Calculated properties

Q: What does PBEsol (partly with r2SCAN force constants) + T-matrix and Boltzmann transport give for the point defect Te_As in zinc-blende InAs (#216) (charge +1, no free-carrier scattering, 1e20 defects/cm³) (remark: the same calculation in r2SCAN missed its lab check on dopants that give free carriers; the defect's scattering is probably a little low; the host's gap nearly or wholly closes in this functional)?
A: The mean phonon-defect scattering rate from the force-constant change alone (0.5 THz) is 0.020 ns⁻¹, the mean phonon-defect scattering rate from the force-constant change alone (1 THz) is 1.8 ns⁻¹, the mean phonon-defect scattering rate from the force-constant change alone (1.5 THz) is 16 ns⁻¹ and the mean phonon-defect scattering rate from the force-constant change alone (2 THz) is 6.4 ns⁻¹.

Task: estimate the rev-vdW-DF2//r2SCAN+rVV10 result for the reaction I(g) → I(surface) on initially bare Ir(111), after adsorbing 11.8 I per nm² (0.76 nm² cell) (remark: r2SCAN+rVV10 missed its lab check; a rebuilt layer, which a real surface needn't reach).
Answer: mean reaction energy (from zero up to this coverage) -2.03 eV

Q: What does HSE06 on r2SCAN+rVV10 geometries give for 6.25% Ge-substituted polar orthorhombic ZrO2 (Pca21) with layer-by-layer dopant filling of adjacent cation planes normal to b (stress-free, Zr30Ge2O64 cell, uniform polarization reversal through the tetragonal structure)?
A: The theoretical band gap (at the transition state) is 5.62 eV.

Task: estimate the transition-state theory on HSE06-D3(BJ)//r2SCAN+rVV10 result for the reaction O-H* + SiMe3Cl → O-SiMe3* + HCl (first ligand exchange) on low-cristobalite SiO2(101) with 4.9 single silanol groups per square nanometre (1.63 nm² cell) (remark: r2SCAN+rVV10 missed its lab check on barriers).
Answer: log10 of the rate constant of crossing the barrier in s⁻¹ (from the adsorbed state, 300 °C) 2.0 and log10 of the rate constant of crossing the barrier in s⁻¹ (from the adsorbed state, 400 °C) 3.4

Q: What does DD-PBE0 on HSE06 geometries give for the F_O-V_O complex in alpha-Al2O3 (charge 0, spin 1/2, about C1 symmetry, nucleus: Al with 3 O at 1.87 to 2.05 Å, with the most spin) (remark: the isotropic part lacks core polarization)?
A: The isotropic ²⁷Al hyperfine coupling a is 95.4 MHz and the axial ²⁷Al hyperfine coupling b (A∥ = a + 2b) is 33.5 MHz.

Q: What does LDA on r2SCAN+rVV10 geometries give for a vacuum-separated HfO2 (011) slab containing 8 cation planes and constructed from the non-centrosymmetric orthorhombic structure (space group Pca2_1) (polar axis c, with 1 × (OH⁻ added on the positive face and H⁺ added on the negative face) per 37 Å² cell) (remark: not checked against measurements)?
A: The surface energy (mean of both faces, relative to the crystal and free H2O at 0 K) is 1.31 J/m², the energy relative to the bulk monoclinic (P21/c) phase and free H2O at 0 K is 427.3 meV per cation and the energy of the crystal that it was cut from relative to the bulk monoclinic (P21/c) phase is 48.6 meV per cation.

Task: estimate the RPBE result for interstitially dissolved H at the [1-10] symmetric tilt Σ3 (111) grain boundary in CsCl-type IrAl (one solute atom per 0.62 nm²) (remark: not checked against measurements).
Answer: segregation energy from an interstitial site in bulk IrAl (negative if bound) (most stable site) -1.42 eV

Q: What does r²SCAN give for an O atom (bonded to 1 In and 2 Ga; 2.18 Å from the defect) at interstitial H (charge +1; as a hydroxyl; nearest metals In at 2.4 Å, In at 2.5 Å, In at 2.6 Å, Ga at 3.1 Å and In at 3.1 Å) in a-In–Ga–Zn–O with cation ratio In:Ga:Zn = 3:1:1 (remark: such values missed their lab check; a learned potential made the glass)?
A: The quadrupole coupling C_Q of ¹⁷O is 3.80 MHz and the field-gradient asymmetry η is 0.61.

Task: estimate the r²SCAN result for an O atom (bonded to 2 In and 1 Ga; 3.15 Å from the defect) at an O vacancy (charge 0; the missing O was bonded to 1 In and 2 Ga; nearest metals In at 1.1 Å, Ga at 1.5 Å, Ga at 3.2 Å, Ga at 3.3 Å and Ga at 3.4 Å) in a-In–Ga–Zn–O with cation ratio In:Ga:Zn = 1:4:1 (remark: such values missed their lab check; a learned potential made the glass; includes a lasting rearrangement of the glass).
Answer: quadrupole coupling C_Q of ¹⁷O 4.77 MHz and field-gradient asymmetry η 0.48

Task: estimate the r²SCAN result for wurtzite Al0.75Sc0.25N with Mg on 4.17% of the cation sites and O on 4.17% of the anion sites (stress-free, one quasi-random Al34Sc12Mg2N46O2 cell) (remark: the same calculation in HSE06 missed its lab check).
Answer: theoretical band gap (counting any defect levels) 3.59 eV

Task: estimate the r2SCAN+rVV10 result for the reaction SiH4(g) + Cl* → SiH3* + HCl(g) (exchange with a surface group; the two bonds swap partners) at a surface Si atom on Cl-covered Si(110) (1.25 nm² cell) (remark: not checked against measurements; includes the strain of a crowded layer).
Answer: adsorption energy before reaction (negative if bound) -0.15 eV, reaction energy (from the separated reactants to the separated products) 0.67 eV, reaction energy (from the separated reactants to the adsorbed products, before desorption) 0.48 eV and desorption energy of the gaseous product 0.19 eV

Q: What does transition-state theory on rev-vdW-DF2//r2SCAN+rVV10 (no better than guessing on published processes) give for the initial uptake of MoOCl4 after the inhibitor butylphosphonic acid (100 Pa; a layer with a one-molecule gap in each cell wherever it stays) on bare TiN(100) surface versus an amorphous SiO2 surface with 4.1 OH per nm² (precursor at 10 Pa) (remark: this method missed its lab check on sticking probabilities; first steps on ideal surfaces, not a film's selectivity; one patch of a glass that a learned potential made; the limits are for a further step that takes 1 s or no time; the slab has a lower form; this approach missed its lab check on selectivity; uptake on SiO2 is rough; uptake on TiN(100) may be too low)?
A: The lower limit of log10 of the uptake rate on TiN(100) over that on SiO2 (250 °C) is 3.7, the lower limit of log10 of the uptake rate on TiN(100) over that on SiO2 (400 °C) is -1.0, the lower limit of log10 of the uptake rate on TiN(100) over that on SiO2 (550 °C) is -2.7, the upper limit of log10 of the uptake rate on TiN(100) over that on SiO2 (250 °C) is 8.3, the upper limit of log10 of the uptake rate on TiN(100) over that on SiO2 (400 °C) is 4.8 and the upper limit of log10 of the uptake rate on TiN(100) over that on SiO2 (550 °C) is 3.1.

Q: What does r2SCAN+rVV10 give for HfCp2Me2 adsorbed on Ru(0001), with a quarter layer of O in hcp hollows (2×2) (coverage 0.99 per nm², intact) (remark: at best metastable, as a reacted form is lower in r2SCAN+rVV10)?
A: The deformation energy of the surface is 0.04 eV, the deformation energy of the adsorbate is 1.32 eV, the interaction energy of the deformed adsorbate and surface is -3.09 eV and the nonlocal dispersion term of the adsorption energy is -0.80 eV.

Q: What does r²SCAN give for ordered Ga-for-Al substitution (1 per 6 Al sites) in aluminum nitride (AlN) (#186) (wurtzite structure, neutral Al5GaN6 cell of symmetry P31m, in shear on (10-10) along [-12-10], other stresses relaxed)?
A: The distance between the Al-N neighbours that the load stretches most (at 17.5% shear strain) is 1.933 Å, the distance between the Al-N neighbours that the load stretches most (at 21% shear strain) is 1.939 Å, the distance between the Al-N neighbours that the load stretches most (at 24.5% shear strain) is 1.943 Å, the distance between the Al-N neighbours that the load stretches most (at 26.2% shear strain) is 1.945 Å and the distance between the Al-N neighbours that the load stretches most (at 28% shear strain) is 1.946 Å.

Task: estimate the HSE06 at r2SCAN's lattice result for the P_Si-H_i complex in β-Si3N4 (charge 0, Cs symmetry, local vibrational mode: the 3rd highest of 3, mostly of atoms other than the defect's H, in a phonon gap) (remark: its lab check passed, but had no case like this).
Answer: harmonic wavenumber 804 cm-1

Q: What does ωB97M-V//ωB97X-D3(BJ) give for gaseous SF⁺ (triplet, cation of: sulfur monofluoride) (remark: the singlet is spin-contaminated, so the true gap is probably about twice this)?
A: The electronic energy of the singlet relative to the triplet is 0.44 eV.